Computed values

HfAl2N2 (C2/m); r²SCAN+D3(BJ); density of states within about 0.4 eV of the Fermi energy: 0.283 states/eV per atom
InRh2Ta2 (I4/mmm); LDA; density of states within about 0.4 eV of the Fermi energy: 0.678 states/eV per atom
AlNb2MoW2 (C2/m); r2SCAN; density of states within about 0.4 eV of the Fermi energy: 0.712 states/eV per atom; shear modulus (VRH average): 67.82 GPa; aggregate Young's modulus Y (VRH): 184.6 GPa; maximum phonon frequency at Γ (simulation cell): 334.7 cm-1; formation energy referenced to the Cmmm phases of AlNb2Mo3 and AlNb2W3: 9.883 meV per atom; ν_VRH: 0.360
Ti2VBi (P4/mmm); PBEsol; density of states within about 0.4 eV of the Fermi energy: 0.934 states/eV per atom
Nb2W2S4TeSe3 (Pm); OFR2; density of states within about 0.4 eV of the Fermi energy: 0.382 states/eV per atom
CoZr2 (I4/mcm); HLE17; density of states within about 0.4 eV of the Fermi energy: 1.210 states/eV per atom
PtRh3Ir2Ti2 (Fmmm); BLYP; density of states within about 0.4 eV of the Fermi energy: 0.709 states/eV per atom
TaVCu6Zn4 (I4/mmm), +2.4% shear strain between [110] and [001]; HISS (remark: doubtful: it relaxed to a cell whose proportions differ from the given one's by over 8%); density of states within about 0.4 eV of the Fermi energy: 0.314 states/eV per atom; strain energy: 2.506 meV per atom; τ: 2.569 GPa
GaSnSe (C2/m); r²SCAN+D3(BJ); density of states within about 0.4 eV of the Fermi energy: 0.248 states/eV per atom
Al4HgCu (P4/mmm); LDA; density of states within about 0.4 eV of the Fermi energy: 0.302 states/eV per atom
PtCoCa2N2 (Pmmm); r2SCAN; density of states within about 0.4 eV of the Fermi energy: 0.452 states/eV per atom; maximum phonon frequency at Γ (simulation cell): 967.4 cm-1
In8Pd3Ni (Pm-3m); r2SCAN (remark: doubtful); density of states within about 0.4 eV of the Fermi energy: 0.344 states/eV per atom
CdCo2Ge2 (C2/m); SG4; density of states within about 0.4 eV of the Fermi energy: 0.915 states/eV per atom
InZn2HfLi2 (I4/mmm); PBEsol; density of states within about 0.4 eV of the Fermi energy: 0.421 states/eV per atom; shear modulus (VRH average): 39.80 GPa; aggregate Young's modulus Y (VRH): 96.65 GPa; maximum phonon frequency at Γ (simulation cell): 417.8 cm-1; ν_VRH: 0.214; polycrystalline P-wave velocity: 3.836 km/s
Pt10RhIr (C2/m), biaxially strained by +4.5% in the (001) plane, cell otherwise fixed; HSE06; density of states within about 0.4 eV of the Fermi energy: 1.216 states/eV per atom; strain energy: 96.39 meV per atom; average in-plane normal stress (+ tensile, − compressive): 20.27 GPa
HfScLuC2 (Imm2); rev-vdW-DF2; density of states within about 0.4 eV of the Fermi energy: 0.432 states/eV per atom; formation energy referenced to the Immm phases of Sc2HfC2 and Lu2HfC2: 7.527 meV per atom
Ag (Fm-3m); r2SCAN; density of states within about 0.4 eV of the Fermi energy: 0.256 states/eV per atom; unscreened plasma energy averaged over polarisation directions: 9.340 eV; orientation-averaged ρλ product: 8.500 10⁻¹⁶ Ω m²; vs experiment: plasma energy = 9 eV (approximate, Drude plasma energy)
GaAl3N2AsSb (Pmm2); WC; density of states within about 0.4 eV of the Fermi energy: 0.176 states/eV per atom
ordered Sn0.375Si0.125Ge0.5 (Pm); MS-B86bl; density of states within about 0.4 eV of the Fermi energy: 0.075 states/eV per atom
VS (Pnma); HSE12; density of states within about 0.4 eV of the Fermi energy: 0.375 states/eV per atom
ZnCo3N (Pm-3m); PBEsol; density of states within about 0.4 eV of the Fermi energy: 1.023 states/eV per atom; spin polarization around the Fermi energy: -22.72 %; maximum phonon frequency at Γ (simulation cell): 711.9 cm-1; largest on-site spin moment: 0.772 Bohr magnetons
Al4Cu4W3Cr (I4mm); PBEsol; density of states within about 0.4 eV of the Fermi energy: 0.445 states/eV per atom; shear modulus (VRH average): 78.80 GPa; aggregate Young's modulus Y (VRH): 205.8 GPa; maximum phonon frequency at Γ (simulation cell): 322.9 cm-1; formation energy referenced to the P4/nmm phases of CrCuAl and WCuAl: 10.61 meV per atom; ν_VRH: 0.306
GaCu2Pt2Ni (P2/m); BEEF-vdW; density of states within about 0.4 eV of the Fermi energy: 0.539 states/eV per atom; formation energy referenced to the Cmmm phases of Ni3Cu2Ga and Pt3Cu2Ga: -17.05 meV per atom
Mg2Pd2Al (C2/m); OFR2; density of states within about 0.4 eV of the Fermi energy: 0.354 states/eV per atom
NbMo (Imma); r²SCAN+rVV10; density of states within about 0.4 eV of the Fermi energy: 0.681 states/eV per atom
Ca4ZnAg (I422); r²SCAN+rVV10; density of states within about 0.4 eV of the Fermi energy: 0.757 states/eV per atom
Al4Ru2Ti3Sc3 (I4/mmm), strained +2.25% in shear between [100] and [001]; r²SCAN+D3(BJ)-ATM; density of states within about 0.4 eV of the Fermi energy: 0.713 states/eV per atom; strain energy: 2.246 meV per atom; τ: 1.937 GPa
Sn2PbGeSe8 (P2/m), +1.5% shear strain between [100] and [010]; HSE06; density of states within about 0.4 eV of the Fermi energy: 0.401 states/eV per atom
phi-AgIn2 (I4/mcm); TPSS; density of states within about 0.4 eV of the Fermi energy: 0.397 states/eV per atom
Mg6Ga3Si2Ge (C2), -1.6% biaxial strain in the (001) plane; r2SCAN; density of states within about 0.4 eV of the Fermi energy: 0.177 states/eV per atom; strain energy: 4.667 meV per atom; average in-plane normal stress (+ tensile, − compressive): -2.443 GPa
Y6P3TeS2 (C2/m), +3.38% shear strain between [100] and [010]; WC; density of states within about 0.4 eV of the Fermi energy: 0.344 states/eV per atom
Ni2PtFe (F222); PBEsol; density of states within about 0.4 eV of the Fermi energy: 1.055 states/eV per atom; spin polarization around the Fermi energy: -35.33 %; maximum phonon frequency at Γ (simulation cell): 274.7 cm-1; largest on-site spin moment: 2.911 Bohr magnetons